Computed values

formula, functional, remark, result
2D heterostructure BN/W0.75Mo0.25S2, r2SCAN+rVV10 with HSE06 band edges, this method failed a lab check: barrier for holes, valence-band offset (W0.75Mo0.25S2 minus BN) 0.732 eV
2D heterostructure CdBr2/BiOBr, r2SCAN+rVV10 with HSE06 band edges, this method failed a lab check: barrier for holes, valence-band offset (BiOBr minus CdBr2) -0.00567 eV